Simulation summary

| compound | symmetry | theory | mean atomic spin moment of vanadium including its induced spin density [μB] |
|---|---|---|---|
| V6GaAs | Pm-3 | r²SCAN | 0.19 |